DFT results

Compound  System  Method  Remark  ²⁷Al nuclear quadrupole coupling constant (NQCC) [MHz]  Site spin magnetisation (Voronoi-cell integration) [electrons]
alpha-Al2O3  Zn-C pair (Zn(Al)–C(Al)), charge +3, spin 3/2, about C3 symmetry, nucleus: Al with 6 O at 1.81 to 2.03 Å, 1.93 Å from the atom with the most spin, mean of 3 alike  r²SCAN on HSE06 geometries  a state with opposed spins is lower; the ground state is unsure  4.64  -0.007